Computed values

| Compound | Space group | System | Functional | Result |
|---|---|---|---|---|
| trigonal ordered Sn0.25Si0.75C | P3m1 | - | PBEsol | unit-cell edge length a 3.199 Å; c 10.54 Å; crystallographic density D_x 4.465 g/cm3; nearest-neighbor distance averaged over all atoms 1.907 Å; minimum first-shell coordination distance d_min of Sn 2.058 Å; longest center-to-vertex distance in the Sn coordination polyhedron 2.193 Å |
| TaVO5 | P2/m | +3% biaxial strain in the (001) plane, other dimensions held | PBEsol | energy relative to the unstrained structure 4.602 meV per atom; ⟨σ_∥⟩ (tension positive) 1.757 GPa |
| α-CsSnI3 | Pm-3m | - | TPSS | formation energy from the elements -1.06 eV/atom |
| monoclinic La2ScLuO6 | Pm | - | PBE | minimum first-shell coordination distance d_min of Sc 2.007 Å; longest center-to-vertex distance in the Sc coordination polyhedron 2.048 Å |